Computed values

DFT-r2SCAN gives Ge2LuMnNi (No. 119) (remark: doubtful) a maximum phonon frequency at Γ (simulation cell) of 303.4 cm-1 and an alloy formation enthalpy from the I4/mmm parent compounds LuMn2Ge2 and LuNi2Ge2 of -7.685 meV/atom.
LDA (VWN) predicts that AtCl3 (No. 36) (under +5.4% shear between [100] and [001]) has a theoretical minimum direct energy gap of 1.137 eV.
DFT-PBEsol predicts that FeHf3Mn2Sb6 (No. 162) has an electronic DOS in a window of about ±0.4 eV centered on the Fermi energy of 0.853 states/eV per atom, a spin polarization near the Fermi level of -27.40 %, a modulus of rigidity (Hill average) of 44.48 GPa, a Hill-averaged Young's modulus of 113.5 GPa, a maximum phonon frequency at Γ (simulation cell) of 232.7 cm-1 and a max. atomic spin moment ms of 2.996 μB.
DFT-r2SCAN predicts that LaTa2Ru3 (P4/mmm) has a unit cell dimension a of 3.158 Å, a lattice constant c of 10.79 Å, a density of 12.41 g cm⁻³ and a mean nearest-neighbor separation of 2.733 Å.
PBEsol+DMFT gives BCNbZr (No. 123) a largest screened d-shell local moment in the paramagnetic phase of 0.051 μB, a largest instantaneous d-shell magnetic moment of 1.645 μB and a quasiparticle mass renormalization of 1.025.
DFT-r2SCAN predicts that ordered Na0.5K0.5Se0.5S0.5 (No. 156) has a density of 2.482 g cm⁻³, a mean nearest-neighbor separation of 2.722 Å, a unit cell dimension a of 4.950 Å, a lattice constant c of 5.459 Å and a ⟨dNN⟩ (Na site, 6-fold coordination) of 3.263 Å.
DFT-r2SCAN gives As2In4NSb (No. 121) (at 0.5 gigapascals) a volume per atom of 25.7 A^3/atom.
PET-MAD-S 1.6 (machine-learned potential) predicts that Ba2Zn4Bi3P (C222) (+3% biaxial strain in the (001) plane, other dimensions held) (remark: doubtful: it relaxed to a cell whose proportions differ from the given one's by over 8%; without LO-TO splitting) has a maximum zone-center phonon frequency (no LO-TO splitting) of 189 cm-1.
DFT-r2SCAN gives NiPdSi2 (No. 31) an electronic DOS in a window of about ±0.2 eV centered on the Fermi energy of 0.284 states/eV per atom.
BLYP gives LuCuO2 (R-3m) a theoretical bandgap of 2.33 eV.
DFT-r2SCAN predicts that CuPY (No. 189) has a ΔHf of -0.89 eV atom⁻¹.
rVV10 gives delta-GaSe ([1-100] axis strained uniaxially by +2%) an energy difference ΔE with respect to the unstrained lattice of 2.424 meV/atom and a uniaxial stress (tension positive) of 1.510 GPa.
SevenNet-l3i5 (machine-learned potential) predicts that AgAlSe8Tl4 (No. 111) (with the lattice vectors of AgIn4AlSe8) (remark: without LO-TO splitting) has a maximum zone-center phonon frequency (no LO-TO splitting) of 337 cm-1.
rVV10 gives HRhS2 (No. 31) (under biaxial strain of +2% in the (010) plane) a volume per atom of 16.5 A^3/atom.
EAM (force field) gives Ta3W5 (No. 65) a min. optical phonon freq. at Γ (imag. as negative) of 100.9 cm-1.
SevenNet-0 (machine-learned potential) predicts that Ca2NO3Ta (No. 63) has a min. optical phonon freq. at Γ (imag. as negative) of -143.6 cm-1.